- FeAl6 [Cmcm]: mBEEF density of states N(E) averaged over approximately EF ± 0.4 eV 0.307 states/eV per atom
- C2TaTi [P4mm, #99], vanadium on the Ta site (site 3 of 3), 1/12 substitution: DFT (PBEsol) density of states N(E) averaged over approximately EF ± 0.4 eV 0.296 states/eV per atom
- NiPRh [P4/nmm, #129], Au on the Ni site (Au_Ni), 1/8 substitution: DFT (PBEsol) density of states N(E) averaged over approximately EF ± 0.4 eV 0.251 states/eV per atom
- Si8Ta2Ti3Zr3 [Pm, #6], neutral Zr monovacancy (V_Zr) (site 1 of 3), calculated in a cell of 32 atoms: GAM density of states N(E) averaged over approximately EF ± 0.4 eV 0.432 states/eV per atom